DFT results

orthorhombic Sc2(HPO3)3 (Pnma, No. 62) by r²SCAN -> formation energy -2.35 eV per atom
Ba15CrSn8Te24 (P1) by HSEsol -> formation energy -1.32 eV per atom
orthorhombic Gd3ScO6 (Cmc21, No. 36) by r²SCAN -> formation energy -3.71 eV per atom
cubic In7Ga24AlN32 (P-43m, No. 215) by r2SCANh -> formation energy -0.53 eV per atom
tetragonal V2SiO5 (I41/amd, No. 141) by r²SCAN -> formation energy -2.79 eV per atom
hexagonal V2InC (P63/mmc, No. 194) by r²SCAN -> formation energy -0.44 eV per atom
Pd6Pt3Ga (P21/m) by r²SCAN -> formation energy -0.21 eV per atom
Th2S3-type Ti2O3 by HSEsol -> formation energy -3.15 eV per atom [experiment: Ti2O3 (R-3c): formation enthalpy = -1520 kJ/mol (298 K)]
orthorhombic Y4CuS3 (Cmmm, No. 65) by r²SCAN -> formation energy -1.75 eV per atom
In7GaP8 (F-43m) by r2SCAN+rVV10 -> formation energy -0.36 eV per atom
hexagonal Hf6BeSb2 (P-62m, No. 189) by r2SCAN+rVV10 -> formation energy -0.51 eV per atom
tetragonal NaSmTiO4 (P4/nmm, No. 129) by r²SCAN -> formation energy -3.25 eV per atom
cubic perovskite BaNpO3 by r2SCAN+rVV10 -> formation energy -3.42 eV per atom
cubic Zr6Tl2O (Fm-3m, No. 225) by r²SCAN -> formation energy -0.72 eV per atom
orthorhombic Ba5Sc6O14 (Cmc21, No. 36) by PBE0 -> formation energy -3.25 eV per atom
Ba2CuO2Cl (R-3m) by r²SCAN -> formation energy -2.36 eV per atom
monoclinic Cd4GeS6 (Cc, No. 9) by r²SCAN -> formation energy -0.70 eV per atom
orthorhombic SrSc7Hf16N16 (Fmmm, No. 69) by r²SCAN -> formation energy -1.52 eV per atom
triclinic SiAsS (P-1, No. 2) by r2SCANh -> formation energy -0.38 eV per atom
triclinic Nb16FeRu8B16 (P1, No. 1), spin-unpolarized by r²SCAN -> formation energy -0.57 eV per atom
tetragonal VCd8GaSn4Ge2P16 (I-4, No. 82), spin-unpolarized by r2SCANh -> formation energy -0.19 eV per atom
monoclinic Pd5Au7 (C2/m, No. 12) by r2SCAN+rVV10 -> formation energy -0.08 eV per atom
monoclinic ThGeN (P21/m, No. 11) by r²SCAN -> formation energy -1.31 eV per atom
tetragonal Dy5Zn3 (I4/mcm, No. 140) by r²SCAN -> formation energy -0.27 eV per atom
orthorhombic CoSc3O7 (Amm2, No. 38) by r²SCAN -> formation energy -2.83 eV per atom
orthorhombic DyMg2Ru (Pnma, No. 62) by r²SCAN -> formation energy -0.19 eV per atom
rhombohedral Li3BiTe3 (R-3, No. 148) by r2SCAN+rVV10 -> formation energy -0.78 eV per atom
orthorhombic Na2MgCl4 (Pbam, No. 55) by r2SCAN+rVV10 -> formation energy -2.18 eV per atom
orthorhombic NaLuCl4 (Pbcn, No. 60) by r²SCAN -> formation energy -2.42 eV per atom
MgZnTe2 (P-4m2) by r²SCAN -> formation energy -0.80 eV per atom
FeCo2 (P4/mmm) by r²SCAN -> formation energy -0.14 eV per atom
rhombohedral CaCoTi(PO4)3 (R3c, No. 161) by r²SCAN -> formation energy -2.57 eV per atom